{"compound": "a Si vacancy near the interface of SiO2 on Si0.75Ge0.25(110) strained to Si", "system": "8.7 Å into the Si0.75Ge0.25 from interface 1, at a site bonded to 3 Ge + 1 Si", "method": "HSE06", "remark": "one site in one model; this method missed its lab check", "isotropic Si-29 hyperfine coupling constant of the atom with the largest spin density, charge state -3 [MHz]": -516.9}
{"compound": "interstitial Cl near the interface of HfO2/SiO2 on Si(001) (model 2)", "system": "1.7 Å into the amorphous SiO2 from interface 4, the lower (001) face of Si against SiO2, bonded to 1 Si at charge +1, bonded to 1 Hf + 1 Si at charge -1", "method": "HSE06", "remark": "one site in one model; its rebonding leaves an atom further out short of a bond; this method missed its lab check", "isotropic Si-29 hyperfine coupling constant of the atom with the largest spin density, charge state 0 [MHz]": -236.7}
{"compound": "V_N–F complex near the Si(001)/Si2N2O interface", "system": "Si side of interface 1, d = 0.2 Å", "method": "HSE06", "remark": "one site in one model; this method missed its lab check", "isotropic Si-29 hyperfine coupling constant of the atom with the largest spin density, charge state -1 [MHz]": -237.9}
{"compound": "Si vacancy near the HfO2/Si(001) interface", "system": "0.3 Å into the Si from interface 2, the lower (001) face of Si against HfO2, at a site bonded to 2 O + 2 Si", "method": "HSE06", "remark": "one site in one model; this method missed its lab check", "isotropic Si-29 hyperfine coupling constant of the atom with the largest spin density, charge state -1 [MHz]": -481.7}
{"compound": "H interstitial near the Si(111) interface with Si3N4", "system": "amorphous Si3N4 layer, 0.9 Å away from interface 1, bonded to 1 nitrogen atom(s) when the charge is +1 and 1 when it is -1", "method": "HSE06", "remark": "one site in one model; the H stays a proton, with its electrons on the stack's own atoms; this method missed its lab check", "isotropic Si-29 hyperfine coupling constant of the atom with the largest spin density, charge state 0 [MHz]": -109.5}
{"compound": "N on Si's site near the interface of pseudomorphic Si0.75Ge0.25 on Si(001)", "system": "2.4 Å into the Si0.75Ge0.25 from interface 1, site bonded to 4 Si", "method": "HSE06", "remark": "one site in one model; this method missed its lab check", "isotropic Si-29 hyperfine coupling constant of the atom with the largest spin density, charge state 0 [MHz]": -250.7}
{"compound": "N vacancy near the interface of Si3N4 on the polar faces of GaN", "system": "a-Si3N4/GaN(000-1) N-face, interface 2, 1.8 Å into the a-Si3N4, site bonded to 3 Si", "method": "HSE06", "remark": "one site in one model; this method missed its lab check", "isotropic Si-29 hyperfine coupling constant of the atom with the largest spin density, charge state +2 [MHz]": -868.2}
{"compound": "an O vacancy near the interface of Al2SiO5 on GaN(0001)", "system": "2.6 Å into the amorphous Al2SiO5 from interface 1, the Ga face, (0001), of GaN against Al2SiO5, at a site bonded to 2 Si", "method": "HSE06", "remark": "one site in one model; this method missed its lab check", "isotropic Si-29 hyperfine coupling constant of the atom with the largest spin density, charge state +1 [MHz]": -1277.4}